DFT results

Q: What does r2SCAN+rVV10 give for the ligand transfer O* + Htfac → O-H* + tfac* (tfac = trifluoroacetylacetonate), which hands tfac to a top Si atom (originally bonded to 4 O) on a-SiO2 carrying 1.4 free OH nm⁻² (in-plane supercell area: 1.45 nm2) (remark: not checked against measurements; one patch of a glass that a learned potential made; the site is in a strained three-membered ring; the surface is metastable, as it has a lower form)?
A: The adsorption energy before reaction (negative if bound) is -0.63 eV and the reaction energy (from the separated reactants to the product, in the surface's lowest form found) is -1.51 eV.

Q: What does rev-vdW-DF2//r2SCAN+rVV10 give for the reaction AsH2C(CH3)3(g) → AsHC(CH3)3* + H* (dissociative adsorption) at neighbouring atoms of two dimers in one row (bare Ge and bare Ge) on 2×1 reconstruction of the clean Ge(001) surface (2.56 nm² simulation cell) (remark: not checked against measurements)?
A: The adsorption energy before reaction (negative if bound) is -1.02 eV and the energy of the product relative to the separated reactants is -1.25 eV.

Q: What does r2SCAN+rVV10 give for the reaction H(g) + Br* → HBr(g) (abstraction by a radical) at a surface Si atom on bromine-passivated silicon (001) surface with 2×1 periodicity (2.36 nm² simulation cell) (remark: not checked against measurements)?
A: The adsorption energy before reaction (negative if bound) is -0.09 eV, the energy of reaction between isolated reactants and isolated products is -0.36 eV, the E_rxn with the gaseous product still adsorbed, relative to the separated reactants is -0.62 eV and the ΔE_des of the gaseous product is 0.27 eV.

Q: What does rev-vdW-DF2//r2SCAN+rVV10 give for the etch step (*N)3SiF + COF2(g) → (*N)2SiF2 + *N(COF) (COF2 breaking the Si-N back bond) on a-Si3N4 slab carrying 4.3 F and 4.3 NH per nm² of surface (site: Si, initial bonds: F 1.58 Å, N 1.73 Å, N 1.77 Å, N 1.80 Å, bond broken: 1.77 Å, cell area: 1.16 nm²) (remark: not checked against measurements; one patch of a glass that a learned potential made; one site of one small amorphous model; the surface is metastable, as it has a lower form)?
A: The reactant adsorption energy (negative if bound) is -0.48 eV and the product energy relative to the separated reactants at the best site found is -1.22 eV.

Task: estimate the ωB97M-V//r2SCAN+rVV10 result for the reaction H2O(g) → OH* + H* (dissociative adsorption) at the two atoms of one dimer (bare Ge and bare Ge) on otherwise H-terminated Si(001)-(2×1) (2.36 nm² simulation cell) (remark: not checked against measurements).
Answer: adsorption energy before reaction (negative if bound) -0.68 eV and energy of the product relative to the separated reactants -1.57 eV

Q: What does rev-vdW-DF2//r2SCAN+rVV10 give for the reaction GeH4(g) → GeH3* + H* (dissociative adsorption; GeH3 goes to the C atom and H to the Si atom) at an atom of a step's edge and the lower terrace's nearest (bare C and bare Si) on stepped (0001) surface of 4H-SiC (bilayer step height), all other surface sites capped by H (2.62 nm² simulation cell) (remark: not checked against measurements)?
A: The adsorption energy before reaction (negative if bound) is -0.23 eV and the energy of the product relative to the separated reactants is -3.06 eV.

Task: estimate the rev-vdW-DF2//r2SCAN+rVV10 result for the etch step *Hf + *OH + HI(g) → *Hf-I + H2O(g) (HI turning OH into H2O) on aminated (001) surface of monoclinic HfO2, with 3.8 bridging NH2 and 3.8 bridging OH per nm² (in-plane supercell area: 1.06 nm2) (remark: not checked against measurements; the surface is metastable, as it has a lower form).
Answer: adsorption energy before reaction (negative if bound) -0.25 eV

Task: estimate the RPBE//r2SCAN+rVV10 result for the reaction PH3(g) → PH2* + H* (dissociative adsorption; PH2 goes to the Ga atom and H to the As atom) at two bonded surface atoms (bare Ga and bare As) on clean In0.5Ga0.5As(110) surface (1.46 nm² simulation cell) (remark: not checked against measurements; one random arrangement of the alloy).
Answer: adsorption energy before reaction (negative if bound) -0.14 eV and energy of the product relative to the separated reactants 0.08 eV

Task: estimate the HSE06-D3(BJ)//r2SCAN+rVV10 result for the reaction Mg(C5H5)2(g) + H* → MgC5H5* + C5H6(g) (exchange with a surface group; the molecule's C atom bonds to the surface group's H atom, and the rest of the molecule stays on the surface) at a surface P atom on H-passivated In0.5Ga0.5P(001) with a 2×2 reconstruction (each dimer carrying one hydrogen atom, supercell area 1.28 nm²) (remark: not checked against measurements; one random arrangement of the alloy).
Answer: adsorption energy before reaction (negative if bound) -1.11 eV, energy of reaction between isolated reactants and isolated products -0.09 eV, E_rxn with the gaseous product still adsorbed, relative to the separated reactants -0.52 eV and ΔE_des of the gaseous product 0.44 eV

Task: estimate the rev-vdW-DF2//r2SCAN+rVV10 result for the reaction O-H* + Al(OiPr)3 → O-Al(OiPr)2* + iPrOH (first ligand exchange) on (0001)-oriented α-Al2O3 with a hydroxylated surface, 15.3 bridge-bonded OH per nm² (1.37 nm² simulation cell) (remark: not checked against measurements).
Answer: adsorption energy before reaction (negative if bound) -2.76 eV and reaction energy from separated reactants to separated products, best site found -1.89 eV

Task: estimate the r2SCAN+rVV10 result for the reaction SiMe2(NMe2)2 → SiMe2(NMe2)* + NMe2* (dissociative adsorption) on bare TiN(100) (1.16 nm² cell) (remark: not checked against measurements; its electronic state is in doubt).
Answer: adsorption energy before reaction (negative if bound) -1.43 eV